Simulation summary

nickel perrhenate [P-3m1, trigonal], nanosheet, 2-layer slab by HSE06 hybrid DFT → theoretical bandgap energy 4.98 eV
TlCdInBr₆ [P312, trigonal] by SG4 → theoretical bandgap energy 2.48 eV
GeSiC [I41md], (110) surface, 4.7 Å film by rev-vdW-DF2 → theoretical bandgap energy 0.66 eV
In₂Te(0001) surface [P-3m1, trigonal], thickness t = 22.1 Å by HSE06 hybrid DFT → theoretical bandgap energy 0.00 eV
perovskite LuGaO₃(100) surface, thickness t = 5.5 Å by HISS → theoretical bandgap energy 4.81 eV
TlNiGaF₆(11-20) surface [P312, trigonal], thickness t = 10.4 Å by HSE06 hybrid DFT → theoretical bandgap energy 5.38 eV
cadmium diarsenide(001) surface [P4₁2₁2, tetragonal], thickness t = 15.5 Å by HSE06 hybrid DFT → theoretical bandgap energy 1.79 eV [experimental value: bulk CdAs2 (I4122): band gap 1.0 eV (approximate value, crystalline)]
ScBi2SbTe6 [Pm], sheet, 2 layers by HSE06+D3 → theoretical bandgap energy 0.93 eV
RuW3Ni2Cu2Al8 [Fmmm] by HISS+SOC → theoretical bandgap energy 0.00 eV
Ag₂HgSI₂ [Cmc2₁, orthorhombic] by r2SCAN meta-GGA → theoretical bandgap energy 1.71 eV
CeRu₄Sn₆(001) surface [I-42m, tetragonal], thickness t = 9.7 Å by DFT (PBEsol) → theoretical bandgap energy 0.00 eV
Y2Mo2Ge2C, (100) film, about 9 Å thick (on the ordered crystal's own axes), with Nb for the outermost Mo by BEEF-vdW → theoretical bandgap energy 0.00 eV
hR24-tungsten triboride(10-10) surface [R-3m, rhombohedral], thickness t = 6.0 Å by DFT (PBEsol) → theoretical bandgap energy 0.00 eV
WTi₂VC₄ [C2/m, monoclinic] by DFT (PBEsol) → theoretical bandgap energy 0.00 eV
RuIn3 [P42/mnm], (100) surface, 10.5 Å film by HSE06 hybrid DFT → theoretical bandgap energy 0.00 eV
AlP₃, film with its surfaces parallel to the (10-11) planes, thickness of about 10 Å, with substitution of the outermost Al by Ge by HSE06 hybrid DFT → theoretical bandgap energy 0.00 eV
AuBi, film with its surfaces parallel to the (10-10) planes, ~12 Å thick by BEEF-vdW → theoretical bandgap energy 0.00 eV
MgRh₂Ni(100) surface [I-4m2, tetragonal], thickness t = 7.5 Å by HSE06 hybrid DFT → theoretical bandgap energy 0.00 eV
niobium oxide arsenate(100) surface [P4/n, tetragonal], thickness t = 9.9 Å by HSE06 hybrid DFT → theoretical bandgap energy 3.90 eV
RbKMn₂Cl₆ [Cmmm, orthorhombic] by PBEsol+SOC → theoretical bandgap energy 0.99 eV
Sr₂CaGa₂Ge₂(010) surface [Immm, orthorhombic], thickness t = 11.6 Å by r²SCAN-L → theoretical bandgap energy 0.00 eV
SrAuZn2Sn [I4mm], (100) surface, 8.9 Å film by HSE06 hybrid DFT → theoretical bandgap energy 0.00 eV
Zr₃Ti₃SiAs₂(10-10) surface [P-62m, hexagonal], thickness t = 6.0 Å by HSE06 hybrid DFT → theoretical bandgap energy 0.00 eV
Ni₅In₃ [Cmmm, orthorhombic] by HSE03 → theoretical bandgap energy 0.00 eV